Computed values

According to r2SCAN ΔSCF, InGaZnO4 (amorphous, quench rate = 3 K/ps) (quenched structure 2, no defects) (remark: such values missed their lab check; a learned potential made the glass) has a mean O 1s − In 3d core-level binding energy difference minus that of crystalline In2O3 of 0.17 eV, a shift of the average ΔBE (O 1s − Ga 2p) from its value in crystalline β-Ga2O3 of -0.30 eV and a mean O 1s − Zn 2p core-level binding energy difference minus that of crystalline ZnO of -0.43 eV.
At the r2SCAN ΔSCF level, amorphous indium-gallium oxide (1:1 In:Ga) (quenched structure 1, no defects) (remark: such values missed their lab check; a learned potential made the glass) shows a mean O 1s − In 3d core-level binding energy difference minus that of crystalline In2O3 of 0.01 eV and a shift of the average ΔBE (O 1s − Ga 2p) from its value in crystalline β-Ga2O3 of -0.37 eV.
According to r2SCAN ΔSCF, a-InGaZnO (In:Ga:Zn = 1:1:2) (quenched structure 3, no defects) (remark: such values missed their lab check; a learned potential made the glass) has a mean O 1s − In 3d core-level binding energy difference minus that of crystalline In2O3 of 0.15 eV, a shift of the average ΔBE (O 1s − Ga 2p) from its value in crystalline β-Ga2O3 of -0.25 eV and a mean O 1s − Zn 2p core-level binding energy difference minus that of crystalline ZnO of -0.37 eV.
At the LAK ΔSCF on r2SCAN geometries level, a-InGaZnO (In:Ga:Zn = 2:2:1) (quenched structure 2, no defects) (remark: such values missed their lab check; a learned potential made the glass) shows a mean O 1s − In 3d core-level binding energy difference minus that of crystalline In2O3 of 0.11 eV, a shift of the average ΔBE (O 1s − Ga 2p) from its value in crystalline β-Ga2O3 of -0.27 eV and a mean O 1s − Zn 2p core-level binding energy difference minus that of crystalline ZnO of -0.17 eV.